DFT results

Within r2SCAN molecular dynamics, one impact of a neutral 75 eV Ar atom on Cl/Si(100)-(2×1) (two Cl per dimer, one on each atom) (θ = 0°, impact point 0.1 Å from the topmost atom, Cl, trajectory 0.10 Å from Cl sitting 1.9 Å above the top and 0.67 Å from top-level Si, T = 0 K, depth measured downward from the host's top atom, negative above it) (remark: one trajectory, not a mean) is found to have an instantaneous slab kinetic energy (t = 404.2 fs) of 12.22 eV and an instantaneous slab kinetic energy (t = 488.2 fs) of 13.11 eV.
One impact of a neutral 15 eV Ar atom on reconstructed adsorbate-free β-Si<sub>3</sub>N<sub>4</sub>(0001) (normally incident, offset 0.1 Å from the centre of the widest interatomic gap at the top, straight-line path 0.24 Å from the N 1.7 Å below the top and 1.54 Å from the Si 1.9 Å below the top, T<sub>s</sub> = 0 K, depth positive into the host from its highest atom, negative above) was studied in r2SCAN molecular dynamics (remark: one trajectory, not a mean), where its instantaneous slab kinetic energy (t = 84.5 fs) equals 2.63 eV, its instantaneous slab kinetic energy (t = 98.6 fs) equals 2.96 eV, its instantaneous slab kinetic energy (t = 112.6 fs) equals 3.86 eV, its instantaneous slab kinetic energy (t = 127.7 fs) equals 4.46 eV, its instantaneous slab kinetic energy (t = 141.7 fs) equals 2.91 eV and its instantaneous slab kinetic energy (t = 183.4 fs) equals 2.64 eV.